Computed values

crystal	case	method	remark	E<sub>saddle</sub> w.r.t. isolated dangling bond (q = 0) + H<sub>2</sub>(g) + hole at the GaN VB edge [eV]
•N≡Ga3 center near the interface of Al<sub>2</sub>O<sub>3</sub> on GaN(0001)	1.1 Å into the GaN from interface 2, the N face, (000-1), of GaN against Al2O3, total charge +1, reaction: among the atoms of N-H + H on an anion, a step that breaks N-H and O-H and forms N-H, Al-O and O-H	DFT-HSE06	one path at one site in one model; a more direct path may be much lower; not checked against measurements	-3.05